DFT results

cubic RhSbS(211) (P2₁3) by r2SCAN (remark: may be polar) -> surface energy σ 1.39 J/m2
tetragonal NdZnGa₃(112) (I4̄m2) by r2SCAN -> surface energy σ 0.75 J/m2